Simulation summary

Within DFT-r2SCAN, matlockite-type BaFCl in P4/nmm (at 3 GPa) is found to have an orientationally averaged effective hole mass (harmonic average) of 1.430 m₀. A two-dimensional structure of germanium(IV) selenide (GeSe<sub>2</sub>) (+3.2% biaxial strain in its plane) was studied in DFT-r2SCAN, where its energy difference ΔE with respect to the unstrained lattice equals 22.99 meV/atom and its mean normal membrane stress (tension positive) equals 2.883 N/m. Within DFT-PBEsol, a two-dimensional structure of ordered AlTe<sub>0.25</sub>Se<sub>0.5</sub>S<sub>0.25</sub> (+4% uniaxial strain in its plane, at right angles to a shortest lattice vector) is found to have a conduction-band effective mass of 0.52 m₀. ordered Cd<sub>0.25</sub>Zn<sub>0.75</sub>S<sub>0.875</sub>Se<sub>0.125</sub> in Cm was studied in PET-MAD-S 1.6 (machine-learned potential), where its polycrystalline shear modulus in the Voigt-Reuss-Hill approximation equals 25.99 GPa, its VRH-averaged elastic modulus E equals 69.16 GPa, its Poisson's ratio (Hill) equals 0.330, its longitudinal sound speed in the polycrystalline material equals 4.790 km/s, its aggregate shear-wave velocity V<sub>S</sub> equals 2.411 km/s and its elastic Debye temperature θ<sub>D</sub> equals 290.1 K. Within DFT (LDA), CoZn<sub>2</sub>O<sub>3</sub> in Cm is found to have a density of states N(E) averaged over approximately E<sub>F</sub> ± 0.4 eV of 0.439 states/eV per atom and a largest on-site spin moment of 2.315 μ_B. WSeTe in P-6m2 (+3% biaxial strain in the (0001) plane) was studied in PBE+D3(BJ), where its unit-cell edge length a equals 3.487 Å, its lattice parameter c equals 13.12 Å, its mass density equals 9.387 g/cc, its average distance from each atom to its closest neighbor equals 2.651 Å, its minimum distance from W to its nearest neighbors equals 2.581 Å and its maximum first-shell W–neighbour separation r<sub>max</sub> equals 2.722 Å. ordered Sn<sub>0.125</sub>Si<sub>0.375</sub>Ge<sub>0.5</sub> in P3m1 was studied in MS2, where its computed minimum direct band gap equals 0.201 eV. ordered Sc<sub>0.5</sub>In<sub>0.25</sub>Al<sub>0.25</sub>N in P2/m was studied in PET-OMAD-S (machine-learned potential), where its lowest Γ-point phonon frequency excluding acoustic modes (imaginary reported as negative) equals 154.2 1/cm.